Q: What does MACE-MPA-0 (machine-learned potential) give for Hg₃Zn₂STe₄ (space group Cm)?
A: The mean atomic volume is 31.8 Å3/atom.

Q: What does DFT (PBEsol) give for chalcopyrite ZGP (space group I4̄2d) (+3.6% (001) biaxial strain)?
A: The strain energy per atom is 18.58 meV atom⁻¹ and the mean biaxial stress (tension positive) is 4.207 GPa.

Q: What does DFT (PBEsol) give for nickel disilicide (space group Fm3̄m) (-1% (001) biaxial strain)?
A: The minimum optical phonon frequency ω_min at the Γ point (imaginary modes negative) is 312.9 cm⁻¹, the basal-plane ρ_e-ph at room temperature is 11.12 micro-ohm cm, the e-ph resistivity at room temperature (I ∥ c) is 10.39 micro-ohm cm, the electron-phonon coupling strength λ is 0.266 and the electron mean free path at room temperature is 13.67 nm.
As measured, unstrained NiSi2 (Fm-3m) has a resistivity of 50 μΩ cm (approximate value, silicide formed at 750 C).

Task: estimate the r2SCAN+rVV10 result for Ni₂SeO (space group Fmmm).
Answer: electronic DOS in a window of about ±0.4 eV centered on the Fermi energy 0.655 states/eV per atom

Task: estimate the EAM (force field) result for NiCo5 (space group P2/m).
Answer: bulk elastic modulus 178 GPa

Task: estimate the vdW-DF result for AlB2-type manganese diboride (space group P6/mmm) (remark: doubtful: it includes the strain energy of another functional's geometry).
Answer: E_f -0.29 eV atom⁻¹
In the lab, MnB2 (P6/mmm) shows a formation enthalpy of -94.1 kJ/mol (hexagonal, 298.15 K).

Q: What does r2SCAN meta-GGA give for CoMo₂B₂ (space group Immm)?
A: The mean atomic volume is 10.1 Å3/atom.

Q: What does DFT (PBEsol) give for W₂Nd₂O₉ (space group P1̄)?
A: The ρ is 7.983 g/cm^3, the mean nearest-neighbour distance is 1.929 Å, the cell parameter a is 6.830 Å, the unit cell dimension b is 7.100 Å, the cell length c is 7.328 Å and the average distance from the Nd site to its 9 nearest neighbors is 2.490 Å.

Q: What does AM05 give for KCsH₂S₂ (space group Pm) (+1% (100) biaxial strain)?
A: The calculated band gap is 3.03 eV.

Task: estimate the r2SCAN meta-GGA result for InZn₂AgSe₄ (space group I4̄2m) (at the lattice parameters of AgZn₂InS₄) (remark: without LO-TO splitting).
Answer: highest Γ-point phonon frequency 271 cm⁻¹

Q: What does AM05+U give for NiCu₂SiO₄ (space group P2/m) ([001] axis strained uniaxially by +1.6%)?
A: The mean atomic volume is 9.8 Å3/atom.

Q: What does r2SCAN meta-GGA give for zinc-blende BeS (space group F-43m) (at 1.5 GPa)?
A: The direction-averaged optical dielectric constant is 4.964, the static refractive index n(0) averaged over directions is 2.228 and the refractive index difference n_e − n_o is 0.000.

Q: What does MACE-MPA-0+D3(BJ) (machine-learned potential) give for alpha-elemental nitrogen (space group Pa3̄) (P = 1 GPa) (remark: doubtful: the result may have an error that comes from the set-up or the analysis)?
A: The minimum optical phonon frequency ω_min at the Γ point (imaginary modes negative) is 41.03 cm⁻¹.

Q: What does MACE-MPA-0 (machine-learned potential) give for Cu₆AuGe (space group P6̄m2)?
A: The modulus of rigidity (Hill average) is 37.25 GPa, the Young's modulus E in the Hill approximation is 102.2 GPa, the stiffness matrix element C11 is 188.8 GPa, the stiffness matrix element C12 is 115.1 GPa, the stiffness matrix element C13 is 96.28 GPa and the stiffness matrix element C33 is 197.3 GPa.

Q: What does DFT (PBEsol) give for ZrBaN₂ (space group P4/nmm) (P = 8 GPa) (remark: without LO-TO splitting)?
A: The highest Γ-point phonon frequency is 743 cm⁻¹.

Task: estimate the r2SCAN meta-GGA result for InKMg₂S₄ (space group I4̄2m).
Answer: mean atomic volume 25.2 Å3/atom

Q: What does HSE06 hybrid DFT give for Be3MgS3Se (space group P3m1)?
A: The E_f is -1.14 eV atom⁻¹.

Q: What does DFT (PBEsol) give for Ba2STe (space group R3m)?
A: The stiffness matrix element C11 is 26.67 GPa, the stiffness matrix element C12 is 20.62 GPa, the stiffness matrix element C13 is 20.56 GPa, the stiffness matrix element C33 is 38.63 GPa and the stiffness matrix element C44 is -1.18 GPa.

Q: What does DFT (PBEsol) give for Sr2NbO4 (space group I4/mmm) (at 20 GPa)?
A: The minimum optical phonon frequency ω_min at the Γ point (imaginary modes negative) is 126.9 cm⁻¹.

Q: What does rev-vdW-DF2 give for Ba3SrTa2O9 (space group P-3m1) (+2.4% biaxial strain in the (10-10) plane)?
A: The calculated lowest direct band-gap energy E_dir is 3.530 eV.

Task: estimate the PET-OMAD-S+D3(BJ) (machine-learned potential) result for V₂InAlO₈ (space group C2/m).
Answer: mean atomic volume 11.9 Å3/atom

Q: What does DFT (PBEsol) give for RaB₂H₆ (space group R3m)?
A: The mean atomic volume is 11.3 Å3/atom.

Q: What does DFT (PBEsol) give for LaLiSe₂ (space group P3̄m1)?
A: The mean atomic volume is 25.5 Å3/atom.

Q: What does r2SCAN meta-GGA give for ScAg₂BO₄ (space group I4̄)?
A: The mean atomic volume is 12.1 Å3/atom.

Q: What does r2SCAN meta-GGA give for PdCuZnAl (space group P4mm)?
A: The electronic DOS in a window of about ±0.2 eV centered on the Fermi energy is 0.269 states/eV per atom, the Fermi velocity averaged over the Fermi surface is 10.26 10⁵ m/s, the ħω_p (directional average) is 7.996 eV, the free-carrier plasma energy in the ab plane is 8.093 eV, the Drude plasma frequency for light polarized along c is 7.797 eV and the bulk resistivity × MFP, directional mean is 8.656 10⁻¹⁶ Ω m².

Task: estimate the DFT (PBEsol) result for InAl2P2As (space group Cm).
Answer: bulk elastic modulus 75 GPa

Task: estimate the HISS result for Zn₄Au (space group I4/mmm) (remark: doubtful: this method may have relaxed the cell to another structure than the given one).
Answer: mean atomic volume 15.3 Å3/atom

Task: estimate the r2SCAN-L result for Sn₂Cu₂Sr (space group C2/m).
Answer: electronic DOS in a window of about ±0.2 eV centered on the Fermi energy 0.404 states/eV per atom

Q: What does r2SCAN meta-GGA give for InAu (space group P2₁/m)?
A: The mean atomic volume is 21.1 Å3/atom.

Q: What does HISS give for Mg₅S₄Te (space group I4̄m2)?
A: The calculated lowest direct band-gap energy E_dir is 3.229 eV.

Task: estimate the HSEsol result for WMgSe₄ (space group C2/c).
Answer: calculated band gap 0.56 eV

Task: estimate the DFT (PBEsol) result for AgInSeTe (space group R3̄m).
Answer: electronic DOS in a window of about ±0.2 eV centered on the Fermi energy 0.264 states/eV per atom